Compound, Space group, System, Theory, Remark, Result
Sc2Ag3, I4/mmm, at 10 GPa, PET-OMat-S (machine-learned potential), -, lowest optical phonon at the zone centre (negative if imaginary) 102.8 cm⁻¹
CsNaIn2O2, Cm, -, HSE06, -, computed smallest direct gap 1.903 eV; hole mass (harmonic mean over directions) 2.108 m_e; shear modulus (Hill average) 10.68 GPa; Young's modulus (Hill average) 26.85 GPa; Poisson's ratio (Hill average) 0.257; longitudinal speed of sound in a polycrystal 2.693 km/s
LuPt, Cmcm, in the YPt lattice, r²SCAN, -, lowest optical phonon at the zone centre (negative if imaginary) 71.61 cm⁻¹; electron-phonon coupling constant λ 0.366; electrons' mean free path at 300 K 8.117 nm
LaPtGaN, P4/nmm, -, HSE03, -, density of states within about 0.2 eV of the Fermi level 0.266 states/eV per atom
Ti3S4Te2, P-3m1, -, r²SCAN+rVV10, -, energy of formation -1.35 eV/atom
WRuNi2, P4/mmm, -, GGA-PBEsol, -, elastic Debye temperature 461.1 K
Mg2CdZnTe4, Amm2, -, LDA, -, energy of formation -0.59 eV/atom
VZn3, Fm-3m, -, r²SCAN, "doubtful: differences from other cells or methods may come from unequal k-meshes, smearings or other settings", largest spin moment on one atom 2.299 μB
MgCuPtZn3, Amm2, -, r²SCAN+SOC, -, computed band gap 0.00 eV
Cd2Mg5O7, R3m, -, GGA-PBEsol, -, bulk modulus 112 GPa
Ti3PtSe8, P-3m1, -, LDA, -, density of states within about 0.4 eV of the Fermi level 0.387 states/eV per atom
HfVW2, F-43m, on the lattice of NbVW2, HSE06, -, density of states within about 0.2 eV of the Fermi level 0.948 states/eV per atom; mean Fermi velocity 5.924 10⁵ m/s